Crystal & Case & Method & Remark & Ru 3d5/2 binding energy shift relative to the substrate peak [eV] \\
\hline
bare RuAl(110) surface & surface Ru atom (bonded to 6 Al and 4 Ru, and to C and Al of the adsorbate; 0.2 Å above the adsorbate-free surface's top heavy atom) beside intact adsorbed AlEt3, surface concentration Γ = 1.00 nm⁻² & RPBE ΔSCF on r2SCAN+rVV10 geometries & its lab check passed, but had no case like this & 0.24 \\